With LMBJ, we obtain for AlHf2NbO8 in I-4m2 a direction-averaged hole mass m$_{h}$ (harmonic mean) of 2.829 m_e.
Calculations on Pb3CdSe2Te2 in R-3m (on the lattice of Pb3ZnSe2Te2) with DFT (r2SCAN) yield a direction-averaged hole mass m$_{h}$ (harmonic mean) of 0.349 m_e.
Calculations on Pb$_{2}$Cs$_{4}$Cl$_{4}$IBr$_{3}$ in Amm2, orthorhombic with AM05+SOC yield a direction-averaged hole mass m$_{h}$ (harmonic mean) of 0.416 m_e.
With DFT-PBEsol, we obtain for Ca$_{2}$CN$_{2}$H$_{2}$ in P$\bar{3}$m1, trigonal (using the Sr$_{2}$CN$_{2}$H$_{2}$ cell parameters) a direction-averaged hole mass m$_{h}$ (harmonic mean) of 1.421 m_e, a G$_{VRH}$ of 19.75 GPa, a VRH-averaged elastic modulus E of 46.57 GPa, a c$_{11}$ of 46.99 GPa and a c$_{12}$ of 9.03 GPa.
Calculations on MoBa$_{3}$O$_{6}$ in C2/m, monoclinic (strained +2.25% in shear between [100] and [010]) with DFT (r2SCAN) yield a direction-averaged hole mass m$_{h}$ (harmonic mean) of 1.865 m_e, a ΔE vs. the undeformed cell of 0.211 meV per atom and a τ of 0.189 GPa.
With r2SCAN+D3(BJ)-ATM, we obtain for C7H4I2Se in P21/m (on the lattice of C7H4Br2Se) (remark: doubtful) a direction-averaged hole mass m$_{h}$ (harmonic mean) of 1.220 m_e.
With DFT-PBEsol, we obtain for KNa4I5 in Immm a direction-averaged hole mass m$_{h}$ (harmonic mean) of 0.806 m_e, a G$_{VRH}$ of 8.22 GPa, a VRH-averaged elastic modulus E of 21.00 GPa, a Poisson's ratio (Voigt–Reuss–Hill average) of 0.277 and a polycrystalline longitudinal elastic wave velocity v$_{l}$ of 2.706 km s⁻¹.
With BEEF-vdW, we obtain for Mg2In2Se3Te2 in P-3m1 a direction-averaged hole mass m$_{h}$ (harmonic mean) of 0.401 m_e.